Compound; System; Method; Remark; Result
the reaction MoCl5* → MoCl4* + Cl* on Si-terminated tetragonal MoSi2(112) precovered with 16.9 Si per nm²; 1.24 nm² cell; harmonic transition-state theory on optB88-vdW//rev-vdW-DF2; "the same calculation in rev-vdW-DF2 missed its lab check on clean surfaces' barriers; the surface itself rearranges; the layer rearranges into a lower form than its reference; the layer has a lower arrangement that the search missed; counts from the reactant's rearranged layer; the top may be too high, as its layer is in a higher form than the reactant's; may be too fast, as any rise to the separated fragments isn't counted"; "log10 k_fwd (s⁻¹) at 200 °C 7.8; log10 k_fwd (s⁻¹) at 300 °C 8.7; log10 k_fwd (s⁻¹) at 400 °C 9.3"
the reaction CH2CH* → CH2C* + H* on Si/Ti-terminated C54-TiSi2(131) (axes a < b < c); -; harmonic transition-state theory on rev-vdW-DF2; this method missed its lab check on barriers; "log10 k_fwd (s⁻¹) at 200 °C 6.4; log10 k_fwd (s⁻¹) at 300 °C 7.6; log10 k_fwd (s⁻¹) at 400 °C 8.5; log10 of the reverse rate coefficient in s⁻¹ per surface site at 300 °C, for unit coverages of the reacting species 8.9"
Si(CH3)2(CHCH2)* → Si(CH3)(CHCH2)* + CH3* on Cu(111); -; harmonic transition-state theory on optB88-vdW//rev-vdW-DF2; the same calculation in rev-vdW-DF2 missed its lab check on barriers; "log10 k_fwd (s⁻¹) at 200 °C -1.8; log10 k_fwd (s⁻¹) at 300 °C 0.8; log10 k_fwd (s⁻¹) at 400 °C 2.7; log10 of the reverse rate coefficient in s⁻¹ per surface site at 300 °C, for unit coverages of the reacting species 9.3"
the reaction CH3CO* → CH3C* + O* on Ru(0001); -; harmonic transition-state theory on RPBE//rev-vdW-DF2; -; "log10 k_fwd (s⁻¹) at 200 °C 2.3; log10 k_fwd (s⁻¹) at 300 °C 4.0; log10 k_fwd (s⁻¹) at 400 °C 5.3; log10 of the reverse rate coefficient in s⁻¹ per surface site at 300 °C, for unit coverages of the reacting species -4.3"